Computed values

Crystal	Symmetry	Case	Method	Remark	Result	measured
LiCAF	No. 163	+1.5% (0001) biaxial strain	DFT-PBEsol	-	effective mass of electrons 0.58 mₑ	-
Zr3N2O3	No. 36	+1% (100) biaxial strain	DFT-PBEsol	-	maximum first-shell bond length around oxygen 2.351 Å; strain component in the direction normal to (100) -0.934 %	-
LiF2H	R-3m	-1% biaxial strain in the (0001) plane	DFT-PBE	-	unit cell dimension a 3.001 Å; c-axis length 13.29 Å; calculated density 2.208 g/cm3; nearest-neighbor distance averaged over all atoms 1.369 Å; shortest bond length from Li to its first coordination sphere 2.035 Å; maximum first-shell bond length around lithium 2.035 Å	unstrained LiF2H (CsCl2I type, R-3m): a = 3.003, c = 13.186 Å; unstrained LiF2H (R-3m): density = 2.22 g/cm³
ScCu2	I4/mmm	-	PET-MAD-S 1.6 (machine-learned potential)	-	E_f -0.25 eV per atom	-
LuAP	No. 161	-	DFT-PBEsol	-	effective mass of electrons 0.38 mₑ	-
TiGa2SrO6	No. 155	-	DFT-r2SCAN	-	volume 11.0 Å³ per atom	-
Cs4BiNbCl12	R-3m	-	PET-OMat-S (machine-learned potential)	-	elastic constant C44 1.91 GPa; Hill-averaged Poisson ratio 0.262; longitudinal sound speed in the polycrystalline material 1.612 km/s; transverse elastic wave velocity in the polycrystal 0.916 km/s; Debye characteristic temperature from elastic data 90.80 K	-
Al2NP	No. 160	+2.4% (0001) biaxial strain	TPSS	-	volume 15.7 Å³ per atom	-
B20 ruthenium monosilicide	-	-3% [111] uniaxial strain	PET-OMat-S (machine-learned potential)	-	strain energy 11.60 meV per atom; uniaxial stress σ (positive in tension) -9.568 GPa	-
AlGa2N3	No. 71	-	DFT (LDA)	-	hole effective mass m_h* harmonically averaged over directions 0.585 mₑ	-
Pd2SnLa	No. 123	-	PET-MAD-S 1.6 (machine-learned potential)	-	VRH shear modulus G 16.15 GPa; Young's modulus (Voigt–Reuss–Hill average) 45.46 GPa; elastic constant C11 120.1 GPa; elastic constant C12 80.97 GPa; elastic constant C13 59.78 GPa; elastic constant C33 103.3 GPa	-
PtIrSi4	No. 123	shear strain of +4.5% between the [100] and [001] directions	DFT-PBE	-	nearest-neighbor distance averaged over all atoms 2.471 Å; shortest bond length from Si to its first coordination sphere 2.461 Å; maximum first-shell bond length around silicon 2.944 Å	-
NiFe2Mn	No. 123	-1% [001] uniaxial strain	MEAM (force field)	-	strain energy 0.290 meV per atom; uniaxial stress σ (positive in tension) -0.772 GPa	-
ordered Sn0.125Si0.875	No. 25	-	MACE-MPA-0 (machine-learned potential)	-	volume 22.1 Å³ per atom	-
ordered Sn0.25Si0.75	No. 160	-1.5% (0001) biaxial strain	GFN1-xTB (tight binding)	-	volume 23.9 Å³ per atom	-
InGaPSb	Cm	-	SevenNet-l3i5 (machine-learned potential)	-	E_f -0.20 eV per atom	-
yttrium fluoride	No. 62	-	HSE06@PBE	-	calculated smallest direct gap 10.03 eV	-
KSrI3	P4/mbm	-	PET-MAD-S 1.6 (machine-learned potential)	-	E_f -1.96 eV per atom	-
yttrium scandate	No. 167	constrained to the BiScO3 lattice	DFT-r2SCAN	-	calculated smallest direct gap 4.203 eV	-
rock-salt strontium sulfide	-	+3.6% equibiaxial strain in (110), other strain components zero	PBE+D3	-	strain energy 24.21 meV per atom; average in-plane normal stress (+ tensile, − compressive) 3.604 GPa	-
TiZr2SiO8	No. 35	-	rigid-ion Morse (force field)	without LO-TO splitting	maximum zone-center phonon frequency (no LO-TO splitting) 987 cm^-1	-
Mn2ZnSe4	No. 227	-	DFT (LDA)	doubtful: it includes the strain energy of another functional's geometry	E_f -0.28 eV per atom	-
thiospinel tricobalt tetrasulfide	-	-	DFT-PBEsol	-	N(E) within ~0.4 eV of E_F 0.596 states/eV per atom	-
ordered Cd0.8Hg0.2Te	No. 8	-	vdW-DF-C09	-	E_f -0.19 eV per atom	-
YC6	No. 194	-	MACE-MPA-0 (machine-learned potential)	-	bulk elastic modulus 189 GPa	-
GaMnNi2	No. 225	-	PET-OMat-S (machine-learned potential)	without LO-TO splitting	maximum zone-center phonon frequency (no LO-TO splitting) 249 cm^-1	-
Ag4Pd3Pt2Fe3	No. 10	-	DFT-PBEsol	not the ground state	N(E) within ~0.4 eV of E_F 0.873 states/eV per atom; DOS spin polarization near E_F -65.44 %; maximum atom-resolved spin moment 3.206 Bohr magnetons	-
sillimanite (Al2SiO5)	Pnma	+1.6% biaxial strain in the (100) plane, other dimensions held	MACE-MPA-0 (machine-learned potential)	-	strain energy 6.811 meV per atom; average in-plane normal stress (+ tensile, − compressive) 6.168 GPa	-
Zn4Cu	No. 12	+2% [100] uniaxial strain	DFT-PBE	-	calculated VBM–CBM gap 0.00 eV	-
Mo2Nb	No. 139	-	DFT-PBE	-	unit cell dimension a 3.199 Å; c-axis length 9.634 Å; calculated density 9.593 g/cm3; nearest-neighbor distance averaged over all atoms 2.755 Å	-
WTaTe4	No. 187	shear strain of +0.75% between the [1-100] and [0001] directions	rev-vdW-DF2	-	nearest-neighbor distance averaged over all atoms 2.769 Å; shortest bond length from Ta to its first coordination sphere 2.790 Å; maximum first-shell bond length around tantalum 2.793 Å	-
Sn5PbBa4O15	No. 123	+2% (001) biaxial strain	PET-OMAD-S (machine-learned potential)	-	strain energy 10.06 meV per atom; average in-plane normal stress (+ tensile, − compressive) 5.557 GPa	-